Calculated properties

| compound | space group | case | method | remark | result |
|---|---|---|---|---|---|
| Pd5Ag3 | Cmmm | -0.8% uniaxial strain along [010] | HISS | - | electronic density of states near the Fermi level (within about 0.2 eV) 0.397 states/eV per atom; strain energy per atom 0.343 meV per atom; σ_uniaxial (tensile > 0) -0.710 GPa |
| Ag2BiGaS4 | I-4 | on the lattice of Ag2BiGaSe4 | hybrid DFT (HSE06) | without LO-TO splitting | highest optical phonon frequency at Γ 295 1/cm |
| Ca4ZnCdAs4 | Cm | - | DFT-PBEsol | - | mean atomic volume 23.8 Å3/atom |
| Ti3Pd | Cmcm | - | DFT (r2SCAN) | - | formation energy from the elements -0.28 eV per atom |
| Nb2TiSiC4 | P3m1 | +2.4% uniaxial strain along [11-20], other dimensions held | SevenNet-l3i5 (machine-learned potential) | without LO-TO splitting | highest optical phonon frequency at Γ 762 1/cm |
| Y6AlGaSe4 | C2/m | +0.5% biaxial strain in the (001) plane | PET-OMAD-S (machine-learned potential) | - | mean atomic volume 24.1 Å3/atom |
| FeCo2Ni5 | P2/m | - | hybrid DFT (HSE06) | - | electronic density of states near the Fermi level (within about 0.4 eV) 0.330 states/eV per atom; near-EF spin polarization -34.79 %; largest atomic spin magnetic moment 3.373 μ_B; mixing energy relative to Co3Ni5 and Fe3Ni5 in the P2/m structure -31.77 meV per atom |
| GdOH | P4/nmm | - | DFT-PBEsol | - | calculated density 8.762 g/cm3; mean nearest-neighbour distance 2.292 Å; lattice parameter a 3.322 Å; lattice parameter c 5.986 Å; ⟨dNN⟩ (H site, 8-fold coordination) 2.313 Å |